- bare copper(111), reaction OctPO3H2 → C8H18O3P* + H* (by C-H scission; OctPO3H2 = octylphosphonic acid), 1.48 nm² cell, gas at 10 Pa: transition-state theory on r2SCAN+rVV10 (remark: this method missed its lab check on sticking probabilities; crowded by its periodic images; with estimated vibrations) log10 of the prefactor of the reaction from the adsorbed state in s⁻¹ (250 °C) 13.4, log10 of the rate constant of the reaction from the adsorbed state in s⁻¹ (250 °C) -0.6
- bare ruthenium(0001), reaction AlMe3 → AlMe2* + Me* (AlMe3 = trimethylaluminium) at a full inhibitor layer of acetic acid (bound by AcOH → C2H3O2* + ½ H2; 7.6 per nm²), 1.57 nm² cell, gas at 10 Pa: transition-state theory on r2SCAN+rVV10 (remark: not checked against measurements; from a constrained structure, not a true saddle; the inhibitors move aside, over an unknown barrier; with estimated vibrations) log10 of the prefactor of the reaction from the adsorbed state in s⁻¹ (250 °C) 13.1, log10 of the rate constant of the reaction from the adsorbed state in s⁻¹ (250 °C) -18.8
- bare tungsten(110), reaction [C2H3O2]* + HfCl4 → Cl* + [C2H3O2]HfCl3* at a full inhibitor layer of acetic acid (bound by AcOH → C2H3O2* + ½ H2; 7.4 per nm²), 1.48 nm² cell, gas at 10 Pa: transition-state theory on r2SCAN+rVV10 (remark: not checked against measurements; an unconfirmed saddle; with estimated vibrations) log10 of the prefactor of the reaction from the adsorbed state in s⁻¹ (250 °C) 13.1, log10 of the rate constant of the reaction from the adsorbed state in s⁻¹ (250 °C) -14.8
- amorphous SiO2 with 4.1 OH per nm², reaction [C6H4N3]* + Mo(CO)6 → [C6H4N3]Mo(CO)5* + CO at a full inhibitor layer of benzotriazole (bound by benzotriazole + OH* → C6H4N3* + H2O; 2.1 per nm²), 1.45 nm² cell, gas at 10 Pa: transition-state theory on r2SCAN+rVV10 (remark: not checked against measurements; an unconfirmed saddle; one patch of a glass that a learned potential made; the slab has a lower form; with estimated vibrations) log10 of the prefactor of the reaction from the adsorbed state in s⁻¹ (250 °C) 12.3, log10 of the rate constant of the reaction from the adsorbed state in s⁻¹ (250 °C) -2.4
- amorphous Al2O3 with 7.2 OH per nm², reaction O-[C4H12NSi]* + WF6 → O-WF5* + [C4H12NSi]F at a full inhibitor layer of bis(dimethylamino)dimethylsilane (bound by SiMe2(NMe2)2 + H* → SiC4H12N* + C2H7N; 1.8 per nm²), less one molecule per cell,, 1.11 nm² cell, gas at 10 Pa: transition-state theory on r2SCAN+rVV10 (remark: not checked against measurements; an unconfirmed saddle; one patch of a glass that a learned potential made; other bonds change too; the slab has a lower form; with estimated vibrations) log10 of the prefactor of the reaction from the adsorbed state in s⁻¹ (400 °C) 12.5, log10 of the rate constant of the reaction from the adsorbed state in s⁻¹ (400 °C) 6.5
- amorphous Si3N4, surface groups: 4.3 NH2/nm² + 4.3 NH/nm², reaction N-[C3H7Cl2Si]* + Ru(EtCp)2 → N-Ru(EtCp)* + [C3H7Cl2Si]EtCp (Ru(EtCp)2 = bis(ethylcyclopentadienyl)ruthenium) at a full inhibitor layer of trichloro(propyl)silane (bound by Si(nPr)Cl3 + H* → SiC3H7Cl2* + HCl; 2.6 per nm²), 1.16 nm² cell, gas at 10 Pa: transition-state theory on r2SCAN+rVV10 (remark: not checked against measurements; from a constrained structure, not a true saddle; its edge-sharing tetrahedra may be unusually reactive; one patch of a glass that a learned potential made; the slab has a lower form; with estimated vibrations) log10 of the prefactor of the reaction from the adsorbed state in s⁻¹ (250 °C) 12.9, log10 of the rate constant of the reaction from the adsorbed state in s⁻¹ (250 °C) -46.8
- amorphous HfO2 with 6.7 OH per 100 Å² of surface, reaction [C6H6N]* + MoO2Cl2 → Cl* + [C6H6N]MoO2Cl at a full inhibitor layer of aniline (bound by aniline + OH* → C6H6N* + H2O; 4.2 per nm²), less one molecule per cell,, 1.19 nm² cell, gas at 10 Pa: transition-state theory on r2SCAN+rVV10 (remark: not checked against measurements; from a constrained structure, not a true saddle; one patch of a glass that a learned potential made; the constraint may raise the top; with estimated vibrations) log10 of the prefactor of the reaction from the adsorbed state in s⁻¹ (400 °C) 13.2, log10 of the rate constant of the reaction from the adsorbed state in s⁻¹ (400 °C) 3.5
- O-covered TiN(111) (1 ML O in the sites the next N layer would occupy), 1/3 of the O carrying H, reaction O-[C5H13O2Si]* + Ru(EtCp)2 → O-Ru(EtCp)* + [C5H13O2Si]EtCp (Ru(EtCp)2 = bis(ethylcyclopentadienyl)ruthenium) at a full inhibitor layer of trimethoxy(propyl)silane (bound by Si(nPr)(OMe)3 + H* → SiC5H13O2* + CH4O; 1.8 per nm²), 1.62 nm² cell, gas at 10 Pa: transition-state theory on r2SCAN+rVV10 (remark: not checked against measurements; a surface atom is drawn up, over an unknown barrier; from a constrained structure, not a true saddle; other bonds change too; with estimated vibrations) log10 of the prefactor of the reaction from the adsorbed state in s⁻¹ (250 °C) 13.5, log10 of the rate constant of the reaction from the adsorbed state in s⁻¹ (250 °C) -45.9
- bare Mo(110), reaction [C6H5N]H* + MoCp2H2 → [C6H5N]MoH(C5H5)2* + H2 (MoCp2H2 = bis(cyclopentadienyl)dihydridomolybdenum) at a full inhibitor layer of aniline (bound by aniline → C6H6N* + ½ H2; 2.6 per nm²), 1.54 nm² cell, gas at 10 Pa: transition-state theory on r2SCAN+rVV10 (remark: not checked against measurements; from a constrained structure, not a true saddle; with estimated vibrations) log10 of the prefactor of the reaction from the adsorbed state in s⁻¹ (250 °C) 11.6, log10 of the rate constant of the reaction from the adsorbed state in s⁻¹ (250 °C) -19.5